First-principles data

Calculations on a shorted capacitor of polar (Pca21) Hf0.5Zr0.5O2 (001) between Ta(110) electrodes (8 cation planes thick, ordered alloy, bcc Ta strained to fit the film, abrupt single-domain model, polarization counted from cubic fluorite, polarized from bottom to top, with one O moved from the film's outermost layer into the electrode at the bottom interface, one per 79 Å², neutral cell) with r2SCAN+rVV10 (remark: not checked against measurements) yield a distance from the emptied site to the nearest Zr (after relaxation) of 2.30 Å, a distance from the emptied site to the nearest Ta (after relaxation) of 2.10 Å, a distance from the emptied site to the nearest O (after relaxation) of 2.50 Å, a distance from the emptied site to the nearest Hf (after relaxation) of 2.32 Å and a distance from the moved O to the nearest Ta (after relaxation) of 2.08 Å.
With r2SCAN+rVV10, we obtain for a zero-bias MIM junction of FE ZrO2(111) (Pca2_1) with Ru(0001) on both sides (6 cation planes thick, hcp Ru strained to fit the film, abrupt single-domain model, polarization counted from cubic fluorite, polarized from bottom to top, with one O vacancy just under cation plane 6 from the bottom (by its place in the cubic fluorite), on a site that is fourfold in the bulk, one per 46 Å², neutral cell) (remark: not checked against measurements) a distance from the emptied site to the nearest Zr (after relaxation) of 2.29 Å and a distance from the emptied site to the nearest O (after relaxation) of 1.91 Å.
Calculations on a shorted capacitor of polar (Pca21) Hf0.5Zr0.5O2 (001) between Hf(0001) electrodes (8 cation planes thick, ordered alloy, hcp Hf strained to fit the film, abrupt single-domain model, polarization counted from cubic fluorite, polarized from bottom to top, with one O moved from the film's outermost layer into the electrode at the top interface, one per 79 Å², neutral cell) with r2SCAN+rVV10 (remark: not checked against measurements; the electrode is strained by up to 5.1%) yield a distance from the emptied site to the nearest Zr (after relaxation) of 1.96 Å, a distance from the emptied site to the nearest O (after relaxation) of 2.24 Å, a distance from the emptied site to the nearest Hf (after relaxation) of 2.07 Å and a distance from the moved O to the nearest Hf (after relaxation) of 2.19 Å.